a-SiO2 terminated by OH at an areal density of 4.1 nm⁻², band of the antisymmetric Si-C stretch of CH3 bonded to Si (mixed with the rock of CH3 bonded to Si; skeletal bend at Si bonded to two C, N and O; one mode per cell) at the reacting site after the step O-H* + SiMe3(NC4H8) → O-SiMe2(NC4H8)* + CH4, slab model with a cell area of 1.5 nm² by rev-vdW-DF2 (remark: one small patch, and a learned potential made the glass; the product may have lower forms) → mean length of the stretching bonds 1.862 Å